Computed values

optB88-vdW//rev-vdW-DF2 gives the reaction Ti(Cp)* → Ti(cyclo[CCHCHCHCH])* + H* on N/Ti-terminated TiN(100) (remark: the same calculation in rev-vdW-DF2 missed its lab check) a forward activation barrier from the adsorbed reactant of 1.51 eV.
transition-state theory on r2SCAN+rVV10 gives the reaction HfCp2Cl2 → HfC10H8Cl* + H* + H* + Cl* (in which further bonds part too; HfCp2Cl2 = dichlorobis(cyclopentadienyl)hafnium) on bare W(110) (1.13 nm² cell, gas at 10 Pa) (remark: this method missed its lab check on sticking probabilities; other bonds change too; the saddle covers only part of the step; the saddle may be that of another motion; with estimated vibrations) a log10 of the reverse rate constant in s⁻¹ at 250 °C of -23.2 and a log10 of the fraction of impinging molecules that react at 250 °C of 0.0.
harmonic transition-state theory on optB88-vdW//rev-vdW-DF2 predicts that surface decomposition of CH3CH* to CH3C* + H* on the Si termination of tetragonal-phase WSi2(112) (remark: the same calculation in rev-vdW-DF2 missed its lab check on barriers; the surface itself rearranges) has a lg(k_fwd/s⁻¹) at 200 °C of 6.1, a lg(k_fwd/s⁻¹) at 300 °C of 7.3 and a lg(k_fwd/s⁻¹) at 400 °C of 8.2.
r2SCAN on HSE06 geometries predicts that a C self-interstitial in cubic C (No. 227) (charge +1, spin 1/2, about D2 symmetry, nucleus: C with 4 C at 1.41 to 1.58 Å, 1.41 Å from the atom with the most spin, mean of 4 alike) has a local spin population from Voronoi analysis of 0.012 electrons.
B3LYP-D4/C-PCM predicts that the third transition state in the aqueous cleavage of the In-O bond of In(OH)2(H2O)-OSn(OH)3 (a cluster model of an oxide of In, Ga, Zn or Sn, such as IGZO or ITO) by H2O2 (keeping its O-O bond) (3 further explicit waters, etchant at 1 mol/L, a path on which the metal first binds the new group; at this point: In-O breaks) has an In(central)–O(leaving) bond length of 2.915 Å and an abs(ν_imag) of 91 cm-1.
LDA gives polar orthorhombic (Pca21) ZrO2 with In on 6.25% of the cation sites and Nb on 6.25% of the cation sites (at zero stress, single quasirandom Zr28In2Nb2O64 supercell without domain walls, tensor axes: 1 long axis, 3 along P (P = 0 in fluorite)) (remark: not checked against measurements) a piezoelectric modulus d33 of -3.4 pm/V, a piezoelectric modulus d31 of -1.9 pm/V, a piezoelectric modulus d32 of -2.5 pm/V, a piezoelectric modulus d15 of -2.4 pm/V, a piezoelectric modulus d24 of 9.3 pm/V and an effective thin-film piezoelectric constant d33,f, clamped in plane, along c of -4.92 pm/V.
r2SCAN + Boltzmann transport with a constant relaxation time gives Cu3Sn (P63/mmc) (r2SCAN structure) (remark: this method missed its lab check on Hall coefficients for a constant mean free path) an ordinary Hall coefficient R0 at 295 K in a weak field parallel to a (negative for electron-like carriers) of 1.14 ×10⁻¹⁰ m³/C, a low-field ordinary Hall coeff. (295 K, B ∥ c, n-type negative) of 0.802 ×10⁻¹⁰ m³/C and an orientation-averaged normal Hall coefficient at 295 K (low field, negative for n-type conduction) of 1.03 ×10⁻¹⁰ m³/C.
ωB97M-V/SMD//B3LYP-D4 with no outer waters gives [MoO2(C2H2O3)(OH)(H2O)]- in aqueous media (distorted octahedral, singlet, ligand bound by 1 alcohol O and 1 carboxyl O; ligand, in any protonation state: glycolate) a Wiberg bond order from Mo to the ligand's alcohol O of 0.72, a Mo–O(carboxyl) Wiberg bond index of 0.31, a WBI(Mo–O_oxo) of 1.66, a Mo–OH Wiberg bond index of 0.73 and a WBI(Mo–OH₂) of 0.12.
optB88-vdW//rev-vdW-DF2 predicts that an adlayer of CH3C on Al/Ir-terminated IrAl(110) (1.02 nm² cell) (remark: not checked against measurements) has a mean energy of formation per adsorbate from CH4(g) and H2(g) at 1.0 per nm² of 1.74 eV, a mean energy of formation per adsorbate from CH4(g) and H2(g) at 2.0 per nm² of 1.83 eV, a mean energy of formation per adsorbate from CH4(g) and H2(g) at 2.9 per nm² of 1.92 eV, a mean energy of formation per adsorbate from CH4(g) and H2(g) at 4.9 per nm² of 2.12 eV, a mean energy of formation per adsorbate from CH4(g) and H2(g) at 5.9 per nm² of 2.19 eV and a mean energy of formation per adsorbate from CH4(g) and H2(g) at 7.8 per nm² of 2.28 eV.
DD-PBE0 predicts that a water molecule taken up intact or as two OH groups by amorphous InGaZnO4 formed by cooling at 3 kelvin per picosecond (mean over sites beside voids, Fermi level at the conduction band minimum, against water vapour) (remark: a learned potential made the glass; not checked against measurements, and a related check on crystals missed; without dispersion) has a formation energy (charge 0, as two hydroxyls) of -0.93 eV and a formation energy (charge 0, as a whole molecule) of -0.28 eV.
rev-vdW-DF2 predicts that the sublimation 1/2 In2(CH2SiMe3)4(OiPr)2(s) → InC11H29OSi2(g) (CH2SiMe3 has SMILES C[Si](C)(C)[CH2-]) (molecular crystal in the P-1 structure, primitive cell of 2 formula units) (remark: this method missed its lab check on differences between like compounds; this functional's sublimation energies depend on the pseudopotentials) has a static-lattice sublimation energy of 176.9 kJ/mol and a subl. enthalpy (298 K, ΔE_static − 2RT approximation) of 172.0 kJ/mol.
HSE06 + Boltzmann transport with a constant mean free path predicts that beta-ZrSi (r2SCAN-optimized geometry with lattice parameters c < a < b) (remark: not checked against measurements) has a transverse ordinary magnetoresistance Δρ/ρ0 (three-axis mean, B × mean free path = 100 T·nm) of 2.3 %, a transverse ordinary magnetoresistance Δρ/ρ0 (three-axis mean, B × mean free path = 1000 T·nm) of 62 %, an ordinary (orbital) longitudinal magnetoresistance averaged over three axes at a field–mean-free-path product of 100 T nm of 1.5 % and an ordinary (orbital) longitudinal magnetoresistance averaged over three axes at a field–mean-free-path product of 1000 T nm of 26 %.
r2SCAN+rVV10 gives the reaction Hf-O + H2 → Hf-H + H-O of one molecule with one Hf-O bond in amorphous HfO2 (at one 2 Å bond picked as typical, with the attacked Hf bonded to 5 O, and the leaving O to 4 Hf at angles of 102°, 108° and 123° to the bond, with the molecule beside it, before it reacts) (remark: a learned potential made the glass; other bonds change too) a Hf–O distance (attacked atom to leaving atom) of 1.99 Å, an interatomic distance from the attacked Hf center to the attacking H of the reacting molecule of 2.77 Å, an internuclear distance r between the attacking and transferred H atoms of the molecule of 0.76 Å and an O···H distance (leaving atom to transferred atom) of 2.32 Å.
transition-state theory on CCSD(T)//ωB97M-V gives the gas-phase reaction Zr(MeCp)Et3 → Zr(MeCp)HEt2 + C2H4 (remark: not checked against measurements; the saddle lies below the separated products) a log10 of the HPL rate constant k∞ in s⁻¹ at 200 °C of 1.3, a log10 of the HPL rate constant k∞ in s⁻¹ at 300 °C of 3.3 and a log10 of the HPL rate constant k∞ in s⁻¹ at 400 °C of 4.7.
RPBE ΔSCF on r2SCAN+rVV10 geometries predicts that a C atom (bonded to O and Ru, and to 3 Mo of the surface) of intact adsorbed RuCpEt(CO)2 on pristine molybdenum (110) substrate (at a coverage of 0.89/nm²) (remark: its lab check passed, but had no case like this) has a C 1s core-electron binding energy (CEBE) from EF on a scale anchored to one measured line of 284.72 eV.
TASK gives an O vacancy–H complex near the amorphous Al2O3/bixbyite In2O3(001) interface (1.9 Å into the a-Al2O3 from interface 1) (remark: one site in one model; one charge is only metastable; the passivant doesn't stay bonded at the defect; includes a wider rearrangement of the stack; its depth differs with its charge; the same calculation in HSE06 missed its lab check) a (+3/+1) charge-transition level measured from the valence-band top of bixbyite In2O3 of 2.90 eV.